Simulation summary

Within RPBE, As-for-Si substitution at the CSL interface of B20 CoSi(001) and TiN(111) (Ti-terminated) (one solute per 1.15 nm² of interface, lattice-matched at 6:15 surface cells with a 0° twist, mismatch strain of 1.5% and -2.4% taken up by TiN) (remark: not checked against measurements; an idealized interface, with no sites tried inside the TiN; the interface was relaxed in a higher electronic state) is found to have a ΔE_seg for the lowest-energy segregation site, bulk CoSi substitutional reference (negative = attractive) of -0.81 eV.
Within r2SCAN meta-GGA, S substituting for Co at the coincidence interface of B20 CoSi(001) with Ta-terminated WC-type TaN(0001) (one solute per 1.54 nm² of interface, lattice-matched at 8:21 surface cells with a 0° twist, mismatch strain of -0.5% and -1.5% taken up by TaN) (remark: not checked against measurements; an idealized interface, with no sites tried inside the TaN; the host has moments that may be an artifact; the interface was relaxed in a higher electronic state; the solute relaxes over 1 Å off that site) is found to have a ΔE_seg for the lowest-energy segregation site, bulk CoSi substitutional reference (negative = attractive) of -3.48 eV.